Calculated properties

## cubic calcium difluoride, Cu-on-Ca substitution (CuCa), 1 in every 8 substituted
hybrid DFT (HSE06) results
energy of substitution: 7.6 eV

## Si2Se, two-dimensional structure
optPBE-vdW results
ionisation energy: 4.9 eV

## ScNb2Si2 in P4/mbm, (100) surface, 17.1 Å film
hybrid DFT (HSE06) results
calculated bandgap: 0.0 eV

## Au3In, slab cut parallel to the (001) plane, thickness ≈ 10 Å
hybrid DFT (HSE06) results
calculated bandgap: 0.0 eV

## Ag2Cu7(100) surface in C2/m, 5.2 Å thick film
DFT-PBEsol results
E_surf: 1.5 J/m2

## Hf2TaNb3C6 in P-3m1, neutral Hf vacancy, 36-atom cell, from the pure elements
DFT (r2SCAN) results
formation enthalpy: 6.5 eV

## Zn4SSeTe2 in R3m, neutral Te vacancy (site 2 of 2), 32-atom cell, from the pure elements
PET-OMAD-S (machine-learned potential) results
formation enthalpy: 2.8 eV

## BiSbTe3 in P21/m
PET-OMAD-S+D3(BJ) (machine-learned potential) results
volume: 31 Å³/atom

## Au3CuIn(001) surface in P21/c, 16.6 Å thick film
BEEF-vdW results
electron work function: 4.7 eV

## YAlN2 in Pna21
DD-r2SCANH results
calculated max. energy gap near E_F: 4.081 eV
calculated energy of the lowest unoccupied state relative to the highest occupied state: 4.081 eV

## WMoSe2Te2 in P-3m1, Br substituting for Te (site 2 of 2), 1 in 16
DFT (LDA) results
remark: doubtful: it includes the strain energy of another functional's geometry
energy of substitution: -0.1 eV

## SrRuIrGa2(100) surface in I-4m2, 8.5 Å thick film
MS1 results
density of states N(E) averaged over approximately E_F ± 0.2 eV: 0.707 states/eV per atom